Simulation summary

We ran r2SCAN on r2SCAN+rVV10 geometries on a surface Ir atom (bonded to 9 Ir, and to Sn of the adsorbate; level with the adsorbate-free surface's top heavy atom; one of 2 alike) beside intact adsorbed Sn(NMe2)4 on uncovered (111) face of iridium (at a coverage of 0.98/nm²) (remark: partly dissociated, with a bond stretched by over 18%; at best metastable, as a reacted form is lower) and found that its net Bader charge of the iridium atom in the ground state is -0.22 e and its QTAIM charge of Ir in the presence of the core hole, including the hole's charge is -0.36 e.